BiSb3S3Te3 (space group Cm, #8), freestanding sheet, 1 layer by PBE+D3(BJ) -> average nearest-neighbor distance ⟨d_NN⟩ 2.844 Å, vertical distance between the top and bottom atoms 7.208 Å, lattice constant a 4.087 Å, b-axis length 7.050 Å
ordered Cd0.6Hg0.4Se(100) (space group I-4m2, #119), 4.3 Å film by PBEsol -> average nearest-neighbor distance ⟨d_NN⟩ 2.569 Å, slab thickness between the outermost nuclei 2.737 Å, minimum distance between any two atoms 2.562 Å
TiNi(010) (space group P21/m, #11), 9.9 Å film by PBEsol -> average nearest-neighbor distance ⟨d_NN⟩ 2.434 Å, slab thickness between the outermost nuclei 7.821 Å, minimum distance between any two atoms 2.405 Å
NbP (niobium phosphide) (space group I41md, #109), (110) face, 4.7 Å film by PBE -> average nearest-neighbor distance ⟨d_NN⟩ 2.498 Å, slab thickness between the outermost nuclei 3.803 Å, minimum distance between any two atoms 2.462 Å
zinc-blende aluminum nitride(110), 18.6 Å film by r²SCAN -> average nearest-neighbor distance ⟨d_NN⟩ 1.866 Å, slab thickness between the outermost nuclei 16.95 Å, minimum distance between any two atoms 1.779 Å
ordered Mg0.5CdZn0.5SO(110) (space group Amm2, #38), 3.5 Å film by PBE -> average nearest-neighbor distance ⟨d_NN⟩ 2.033 Å, slab thickness between the outermost nuclei 3.739 Å, minimum distance between any two atoms 1.908 Å
Ga3PAs2(100) (space group Imm2, #44), 4.0 Å film by PBE -> average nearest-neighbor distance ⟨d_NN⟩ 2.363 Å, slab thickness between the outermost nuclei 2.599 Å, minimum distance between any two atoms 2.313 Å
ordered Mg0.2Hg0.8S(11-20) (space group R3m, #160), 6.3 Å film by PBE -> average nearest-neighbor distance ⟨d_NN⟩ 2.490 Å, slab thickness between the outermost nuclei 4.556 Å, minimum distance between any two atoms 2.397 Å
face-centered tetragonal indium(100), 6.7 Å film by PBEsol -> average nearest-neighbor distance ⟨d_NN⟩ 3.196 Å, slab thickness between the outermost nuclei 4.824 Å
CoAgLaGe2(100) (space group I-4m2, #119), 6.3 Å film by PBEsol -> average nearest-neighbor distance ⟨d_NN⟩ 2.536 Å, slab thickness between the outermost nuclei 4.761 Å, minimum distance between any two atoms 2.333 Å
ordered Mo0.25W0.75S2 (space group R3m, #160), freestanding sheet, 2 layers by r2SCAN+D3(BJ) -> average nearest-neighbor distance ⟨d_NN⟩ 2.404 Å, vertical distance between the top and bottom atoms 9.335 Å, average layer-to-layer distance 6.215 Å
Ru (ruthenium), (10-10)-oriented slab, about 7 Å thick, with Pt for the outermost Ru by PBE -> average nearest-neighbor distance ⟨d_NN⟩ 2.628 Å, vertical distance between the top and bottom atoms 5.391 Å, substituent–host NN distance in the slab 2.655 Å
Si5C3Ge2 (space group C2), (100) surface, 7.6 Å film by PBEsol -> average nearest-neighbor distance ⟨d_NN⟩ 1.970 Å, slab thickness between the outermost nuclei 6.654 Å, minimum distance between any two atoms 1.788 Å
NiCo(10-10) (space group R-3m, #166), 3.5 Å film by PBEsol -> average nearest-neighbor distance ⟨d_NN⟩ 2.349 Å, slab thickness between the outermost nuclei 2.628 Å, minimum distance between any two atoms 2.302 Å
Cu2CdSnO4 (space group C2/m), (010) surface, 6.5 Å film by PBEsol -> average nearest-neighbor distance ⟨d_NN⟩ 1.905 Å, slab thickness between the outermost nuclei 5.142 Å, minimum distance between any two atoms 1.807 Å
FePS3 (iron phosphorus trisulfide) (space group C2/m, #12), freestanding sheet, 2 layers by rev-vdW-DF2 -> average nearest-neighbor distance ⟨d_NN⟩ 2.130 Å, vertical distance between the top and bottom atoms 9.432 Å, average layer-to-layer distance 6.302 Å